Computed values

crystal & space group & system & functional & remark & result & observed \\
\hline
SrSn$_{3}$Se$_{4}$ (strontium tin selenide) & #6 & - & r2SCAN+rVV10 & - & density 5.66 g/cm³; energy above competing phases 31 meV/atom; cohesive energy 3.80 eV/atom & - \\
Na2SO3 & P-3 & (0001) surface & r2SCAN meta-GGA & - & ionization potential 4.46 eV & - \\
Cu$_{3}$PS$_{2}$Se$_{2}$ & #31 & phosphorus-site indium (InP) & r2SCAN, against HSE06's band edges & - & defect's acceptor level, above the valence-band top 0.14 eV; defect's deepest level, from the nearer band edge 0.42 eV; peak of the defect's emission 1.12 eV; defect's classical barrier to capture 9.23 eV & - \\
Ti$_{5}$P$_{3}$ (titanium phosphide) & #62 & - & r2SCAN meta-GGA & - & density 4.70 g/cm³; energy above competing phases 22 meV/atom; cohesive energy 5.42 eV/atom; states at Fermi level 0.56 per eV per atom & Ti5P3 (P63/mcm): density 4.69 g/cm³ (crystal or theoretical maximum density) \\
HfTiN$_{2}$ (hafnium titanium nitride) & #166 & interstitial sulfur (S$_\text{i}$) & r2SCAN meta-GGA & with one N atom pushed out of its site & volume that one added S atom takes up 24.9 Å³ & - \\
ZnAl2GeN4 & Pmn21 & - & an optimally tuned hybrid (PBE-based, with a spin-orbit correction) & - & calculated excess of the least direct gap over the band gap, by the optimally tuned hybrid 0.00 eV & - \\
CaMnF$_{6}$ (calcium manganese fluoride) & #148 & start: r²SCAN & G₀W₀@r2SCAN & - & band gap by G0W0 from r2SCAN 6.94 eV; least direct gap within one spin by G0W0 from r2SCAN 6.94 eV; splitting of the conduction edge between the spins by G0W0 from r2SCAN 0.06 eV; splitting of the valence edge between the spins by G0W0 from r2SCAN 1.12 eV & - \\
Ag$_{2}$CdSiTe$_{4}$ & #121 & - & r2SCAN meta-GGA & - & density 5.70 g/cm³; energy above competing phases 5 meV/atom; cohesive energy 2.79 eV/atom & - \\